Computed values

TiAu2Zn2 (Cmcm), (001) surface, 8.6 Å film by r2SCAN+SOC => γ_surf 1.33 J/m^2
MgZr₆Bi₂ (P31m), neutral bismuth vacancy (VBi), 27 atoms per supercell, pure elements as reference by HSE06 (remark: doubtful: it includes the strain energy of another functional's geometry) => formation energy 4.33 eV
ScCu₄P₂ (P4₂/mnm), neutral copper-on-scandium antisite (CuSc), calculated in a cell of 28 atoms by HISS => near-Fermi-level density of states (DOS, window half-width ≈ 0.4 eV) 0.170 states/eV per atom
KLiS, film, in (100) orientation,, approximately 13 Å thick, with Cs on the outermost K sites by r2SCAN => ionization energy 3.47 eV
Hf₃Ti₃GeSi₂ (P6̄2m) by r2SCAN => atomic volume 17.3 A^3/atom
Ag2PdF4, (010) film, about 9 Å thick (on the ordered crystal's own axes), with Br for the outermost F by BLYP => ionization energy 5.38 eV
Y₈CTe₃S₃ (R3̄m), neutral tellurium vacancy (VTe), 30 atoms per supercell, pure elements as reference by PET-OMAD-S (machine-learned potential) => formation energy 3.32 eV
Mg₈Si₃GeO₁₆ (Pm) by rigid-ion Morse (force field) => atomic volume 10.7 A^3/atom
ZrAuAl₂ (P4/mmm) by r2SCAN => lattice parameter along the a axis 4.177 angstrom, unit-cell parameter c 3.984 angstrom
Ca₄AuGa₃ (Pmm2), platinum atom occupying a gold lattice site (PtAu), substituted fraction x = 1/4 by OFR2 => near-Fermi-level density of states (DOS, window half-width ≈ 0.4 eV) 0.646 states/eV per atom
IrCoCuSi (F4̄3m), palladium atom occupying a copper lattice site (PdCu), substituted fraction x = 1/8 by optB88-vdW (remark: doubtful: it includes the strain energy of another functional's geometry) => substitutional energy 0.93 eV
Zr₃NbAl₁₂ (P4mm), germanium atom occupying an aluminum lattice site (GeAl) (site 2 of 8), substituted fraction x = 1/24 by r2SCAN => lattice parameter along the a axis 3.973 angstrom, unit-cell parameter c 17.09 angstrom, mean distance between the dopant and its 12 nearest neighbours 2.855 angstrom, per-atom volume change ΔV/V0 0.108 %
CrIr3 (P63/mmc), (0001) surface, 4.3 Å film by PBEsol => net magnetic moment μ 0.00 Bohr magnetons per atom
Mg₆W₃O₁₄N (P1), far configuration by r2SCAN+D3(BJ) (remark: doubtful: it includes the strain energy of another functional's geometry) => energy change ΔE on forming the pair from isolated defects 0.390 eV
Zr₉Si₁₅Ge₂C₂₂ (P3), near pair by SevenNet-0 (machine-learned potential) (remark: doubtful: the cells may differ in a second way, such as a distortion that only some of them made, so their differences needn't come from the stated change) => energy change ΔE on forming the pair from isolated defects 0.994 eV
MgHgTe2 (Pmn21), In substituting for Hg, 1 in 8 by TM (remark: doubtful: it includes the strain energy of another functional's geometry) => substitutional energy 0.37 eV
Cd₂Zn₃STe₄ (R3m), (112̄0) face, d_slab = 8.6 Å by PBEsol => computed band gap Eg 1.61 eV
Ca3InGa (Cmcm), (001) surface, 10.5 Å film by vdW-DF-cx => work function Φ 2.41 eV
NbPtGe (Pnma) by PBEsol => near-Fermi-level density of states (DOS, window half-width ≈ 0.4 eV) 0.646 states/eV per atom
PdAu₂Zn₆ (C2/m) by PBEsol => near-Fermi-level density of states (DOS, window half-width ≈ 0.2 eV) 0.204 states/eV per atom
Ba₂Sr₂Zn (I4/mmm), (110) face, d_slab = 8.7 Å by r2SCAN => average nearest-neighbor distance 3.752 angstrom, film thickness measured between the outermost atomic centers 5.946 angstrom, smallest interatomic separation 3.346 angstrom
Ti4TaAl5 (P4/mmm), (110) surface, 5.9 Å film by r2SCAN => work function Φ 4.13 eV
Zr₃TiAs₄ (P3m1), (112̄0) face, d_slab = 5.6 Å by LDA (remark: doubtful: it includes the strain energy of another functional's geometry) => γ_surf 1.72 J/m^2
LiAgGa₂Se₄ (I4̄), iodine atom occupying a selenium lattice site (ISe), substituted fraction x = 1/20 by PBEsol => substitutional energy 1.33 eV